DFT results

[r2SCAN+rVV10, from the optical spectrum] HfNb2Te2 (space group P4/mmm), wavelength: 633, thickness: 10: Drude plasma frequency = 3.29 eV
[r2SCAN+rVV10] CaIn2P2 (space group P63/mmc): magnetization M = 0.00 μ_B/atom
[r2SCAN+rVV10] RbK2PdF5 (space group Pnma): ΔHf = -2.51 eV per atom
[PBEsol] KMoO3F (space group Pnma): ΔHf = -2.27 eV per atom
[r2SCAN] lead tellurate (space group C2/c): electron band mass = 1.18 mₑ
[HSE06] YAgSe2 (space group I41/amd): magnetization M = 0.00 μ_B/atom
[r2SCAN, from the Fermi surface] Ti3O4 (space group I4/mmm): average plasma frequency = 6.00 eV
[r2SCAN] Ba(SeH)2 (space group P-1): ε_elec from r2SCAN = 3.78
[r2SCAN, harmonic] Rh8Cu3AlSn4 (space group Pm-3m), element: Sn: RMS displacement of Sn along one axis at 298 K (r2SCAN) = 0.066 Å
[PBEsol] Ni3CdInS2 (space group R-3m): ρ(300 K) for 8 nm × 8 nm wire = 32.8 μΩ-cm
[HSE06+D3] In4Se5 (space group P3m1): magnetization M = 0.00 μ_B/atom
[r2SCAN+rVV10] KCoClF3 (space group P4bm): density ρ = 3.56 g/cm3, energy above the convex hull of competing phases = 85 meV atom⁻¹, E_coh per atom = 3.86 eV per atom
[anisotropic Eliashberg theory in PBEsol] Ni6GaTe2 (space group I4mm): superconducting transition temperature from anisotropic Eliashberg theory = 0.0 K
[linear response in PBEsol] ZrSn2 (space group Fddd): electron-phonon coupling constant = 0.26
[phonons alone in PBEsol, at 300 K] LiSn (space group I2_13): electron MFP at 300 K = 6.6 nm
[r2SCAN] TlSe-type thallium indium disulfide: conduction-band density of states effective mass = 0.43 mₑ, minimum directional electron effective mass = 0.26 mₑ, m*e along the heaviest axis = 0.58 mₑ, splitting between the lowest and next conduction bands at the conduction band minimum = 2.13 eV, valence-band DOS effective mass = 0.79 mₑ, mh* along the lightest direction = 0.48 mₑ
[anisotropic Eliashberg theory in PBEsol] Nb3H (space group I-4m2): superconducting transition temperature from anisotropic Eliashberg theory = 3.6 K
[HSE06+D3] GaSeBr (space group P6_3mc): computed bandgap energy = 2.70 eV
[r2SCAN] AlB2 (space group P6/mmm): density ρ = 3.17 g/cm3, D(EF) = 0.12 per eV per atom; vs lab value: density = 3.19 g/cm³ (hexagonal, X-ray)
[HSE06] Si(NH2)F3 (space group C222_1): computed min. direct gap = 8.91 eV
[r2SCAN, of the electrons alone, at long wavelengths] potassium cyanide (space group Imm2): refr. index = 1.421, Δn = 0.102; vs lab value: KCN (cubic, Fm-3m): refractive index = 1.41 (at 589 nm)
[a learned potential, quasi-harmonic to first order, on a structure that the potential relaxed and DFT didn't] LaRh6CuGa9 (space group I4mm): αc (300 K, MLIP) = 15.3 10⁻⁶/K
[DD-r2SCANH with spin-orbit coupling] CaPb2TeO6 (space group P2_1/c): computed bandgap energy = 4.42 eV
[r2SCAN+rVV10] Na2LiI5 (space group C2/m): magnetization M = 0.00 μ_B/atom